Within r2SCAN on HSE06 geometries, the Ti-S pair (Ti_Si–S_C) in 4H-SiC (4H polytype, charge +1, spin 1/2, on the quasi-cubic site of C and the quasi-cubic site of Si, about Cs symmetry, nucleus: Si with 4 C at 1.84 to 1.94 Å, 2.7 Å from the atom with the most spin, mean of 2 alike) (remark: not fully relaxed; the isotropic part lacks core polarization) is found to have a ²⁹Si isotropic hyperfine coupling constant of -21.7 MHz and a silicon-29 dipolar hyperfine coupling constant (A∥ − A_iso)/2 of -1.15 MHz.